First-principles data

Formula  Case  Method  Remark  Result
a-SiOCN (11 at.% H, Si40O40N18C10H14 supercell)  one Cl2 molecule, most stable site in a single supercell, center 3.14 Å from the nearest unperturbed host atom, shortest guest–host distance d(Cl–H) = 2.40 Å, static  r2SCAN+rVV10  the glass is a bond-switching model; for the intact gas, which may also react with the glass  net charge of the molecule from Bader analysis -0.11 e; guest molecule bond length 2.051 Å; maximum displacement magnitude among the glass matrix atoms 0.57 Å; strain energy stored in the glass 0.04 eV
Si42C10O64 model of amorphous silicon oxycarbide containing 9 at.% carbon and no hydrogen  one CH4 molecule, most stable site in a single supercell, center 3.44 Å from the nearest unperturbed host atom, shortest guest–host distance d(H–O) = 2.61 Å, static  r2SCAN+rVV10  the glass is a bond-switching model  net charge of the molecule from Bader analysis 0.00 e; maximum bond length in the molecule 1.093 Å; maximum displacement magnitude among the glass matrix atoms 0.02 Å; strain energy stored in the glass 0.00 eV
low-k organosilicate glass (SiCOH) with a 2:3 CH3:Si ratio (Si27C18O45H54 supercell)  one H2 molecule, transition state with a closest contact of 2.38 Å between two H atoms, at the bottleneck of one cell, centered 2.01 Å from the nearest atom of the glass before insertion  r2SCAN+rVV10  the glass is a bond-switching model; the top is approximate, as no saddle converged  net charge of the molecule from Bader analysis 0.00 e; guest molecule bond length 0.744 Å; maximum displacement magnitude among the glass matrix atoms 0.67 Å; strain energy stored in the glass 0.05 eV
low-density non-crystalline SiO2  one H2 molecule, at the top of the barrier in one periodic cell's bottleneck, closest contact 2.95 Å between H of the gas and O of the glass, opening centred 3.24 Å from the nearest atom of the undisturbed structure  r2SCAN+rVV10  the glass is a bond-switching model; the top is approximate, as no saddle converged  net charge of the molecule from Bader analysis 0.00 e; guest molecule bond length 0.744 Å; maximum displacement magnitude among the glass matrix atoms 0.01 Å; strain energy stored in the glass 0.00 eV
borophosphosilicate glass with three B and two P to 14 Si (modelled as Si28B6P4O75)  one CH4 molecule, at one cell's lowest site, centred 2.91 Å from the nearest atom of the undisturbed glass, closest contact H to O 2.40 Å, at rest  r2SCAN+rVV10  the glass is a bond-switching model  net charge of the molecule from Bader analysis 0.00 e; maximum bond length in the molecule 1.093 Å; maximum displacement magnitude among the glass matrix atoms 0.16 Å; strain energy stored in the glass 0.02 eV
H12Si108 model of a-Si:H with 10% H  one NH3 molecule, at the top of the barrier in one periodic cell's bottleneck, closest contact 1.89 Å between N of the gas and Si of the glass, opening centred 1.01 Å from the nearest atom of the undisturbed structure  r2SCAN+rVV10  a learned potential made the glass; bonds of the glass change; for the intact gas, which may also react with the glass; the gas only turns or shifts at the saddle; the barrier is only a lower bound for its path; a lower path may be missing; the top is approximate, as no saddle converged  net charge of the molecule from Bader analysis -0.11 e; maximum bond length in the molecule 1.045 Å; maximum displacement magnitude among the glass matrix atoms 2.63 Å; strain energy stored in the glass 5.65 eV; deformation energy E_def remaining after guest removal 0.65 eV
vitreous Si4O5N2  one NO molecule, most stable site in a single supercell, center 2.69 Å from the nearest unperturbed host atom, shortest guest–host distance d(N–O) = 2.72 Å, static  r2SCAN+rVV10  a learned potential made the glass; the search can miss sites where the gas takes an electron or reacts  net charge of the molecule from Bader analysis -0.02 e; fraction of the free-molecule spin retained on the molecule 0.97; guest molecule bond length 1.168 Å; maximum displacement magnitude among the glass matrix atoms 0.10 Å; strain energy stored in the glass 0.03 eV
OSG (SiCOH) with one methyl group per three Si atoms (modeled as Si30C10O55H30)  one HCl molecule, at the top of the barrier in one periodic cell's bottleneck, closest contact 1.73 Å between H of the gas and O of the glass, opening centred 1.13 Å from the nearest atom of the undisturbed structure  r2SCAN+rVV10  the glass is a bond-switching model; the top is approximate, as no saddle converged  net charge of the molecule from Bader analysis -0.02 e; guest molecule bond length 1.304 Å; maximum displacement magnitude among the glass matrix atoms 1.78 Å; strain energy stored in the glass 0.61 eV
amorphous SiCN:H with a hydrogen content of 21 at.% (simulation cell Si46N32C26H28)  one NH3 molecule, most stable site in a single supercell, center 0.4 Å from the nearest unperturbed host atom, shortest guest–host distance d(N–Si) = 1.86 Å, static  r2SCAN+rVV10  the glass is a bond-switching model; bonds of the glass change; for the intact gas, which may also react with the glass; counted from a lower form of the glass  net charge of the molecule from Bader analysis -0.02 e; maximum bond length in the molecule 1.041 Å; maximum displacement magnitude among the glass matrix atoms 3.17 Å; strain energy stored in the glass 0.64 eV
fluorosilicate glass (SiOF) with 7% F (modelled as Si36F8O68)  one HF molecule, at one cell's bottleneck, in a ring of 7 Si and 7 O atoms, centred 2.06 Å from the nearest atom of the undisturbed glass, closest contact H to O 1.77 Å, at the transition state  r2SCAN+rVV10  the glass is a bond-switching model  net charge of the molecule from Bader analysis -0.03 e; guest molecule bond length 0.945 Å; maximum displacement magnitude among the glass matrix atoms 0.57 Å; strain energy stored in the glass 0.26 eV
hydrogenated amorphous silicon carbide (SiC:H) with 42% H (modelled as Si40C44H60)  one NO molecule, at one cell's lowest site, centred 2.39 Å from the nearest atom of the undisturbed glass, closest contact O to H 2.42 Å, at rest  r2SCAN+rVV10  the glass is a bond-switching model; the search can miss sites where the gas takes an electron or reacts  net charge of the molecule from Bader analysis -0.11 e; fraction of the free-molecule spin retained on the molecule 0.97; guest molecule bond length 1.172 Å; maximum displacement magnitude among the glass matrix atoms 0.33 Å; strain energy stored in the glass 0.05 eV
OH-containing amorphous SiO2 (OH/Si molar ratio 1/6, cell composition Si36O75H6)  one triplet O2 molecule, static, min.-energy site, 1 cell, d(center–nearest atom) = 3 Å in pristine glass, min. contact d(O···O) = 2.97 Å  r2SCAN+rVV10  the glass is a bond-switching model; the search can miss sites where the gas takes an electron or reacts  net charge of the molecule from Bader analysis -0.02 e; fraction of the free-molecule spin retained on the molecule 0.99; guest molecule bond length 1.225 Å; maximum displacement magnitude among the glass matrix atoms 1.02 Å; strain energy stored in the glass 0.01 eV